When ordered Sc0.25Al0.5Ga0.25N (Cmmm) is calculated with revTPSS, the ΔE_f is -1.09 eV per atom.
When PbH3BrClF (Pnma) is calculated with HSE06+D3(BJ) (remark: doubtful: it includes the strain energy of another functional's geometry), the ΔE_f is -0.18 eV per atom.
When InSiO3 (P-31m) is calculated with SevenNet-l3i5 (machine-learned potential), the ΔE_f is -1.89 eV per atom.
When AgCsSe (Cmcm) is calculated with LDA (remark: doubtful: it includes the strain energy of another functional's geometry), the ΔE_f is -0.66 eV per atom.
We ran r²SCAN on Rh2Cu2Zn (R-3m) and found that its ΔE_f is 0.00 eV per atom.
When Al6NiCoRh4 (C2/m) is calculated with vdW-DF-cx (remark: doubtful: it includes the strain energy of another functional's geometry), the ΔE_f is -0.90 eV per atom.
We ran BEEF-vdW on potassium hexabromopalladate (K2PdBr6) (R-3) and found that its ΔE_f is -1.15 eV per atom.
We ran SCAN+rVV10 on NbRb3O4 (I-42m) (remark: doubtful: it includes the strain energy of another functional's geometry) and found that its ΔE_f is -2.39 eV per atom.
We ran BEEF-vdW on Cu4Ni3Co (Cmm2) and found that its ΔE_f is 0.07 eV per atom.
When IrCoRu6 (Pm-3) is calculated with MACE-MPA-0 (machine-learned potential), the ΔE_f is 0.38 eV per atom.
We ran r²SCAN on IrBiTe (Pmn21) and found that its ΔE_f is -0.29 eV per atom.
When NiV2 (I4/mcm) is calculated with LDA (remark: doubtful: it includes the strain energy of another functional's geometry), the ΔE_f is -0.05 eV per atom.
We ran HSE06 on Mg3S2Se (P63mc) (remark: doubtful: it includes the strain energy of another functional's geometry) and found that its ΔE_f is -1.50 eV per atom.
We ran r²SCAN on CoFeSc (Imma) and found that its ΔE_f is -0.29 eV per atom.
When Al3Mn4 (I4/mmm) is calculated with PET-OMat-S (machine-learned potential), the ΔE_f is -0.24 eV per atom.
When arsenic(V) sulfide (As2S5) (C2/m) is calculated with PET-OMAD-S (machine-learned potential) (remark: doubtful: it includes the strain energy of another functional's geometry), the ΔE_f is 0.01 eV per atom. Measurements on As2S5 (phase not stated) find a formation enthalpy of -146 kJ/mol (298 K).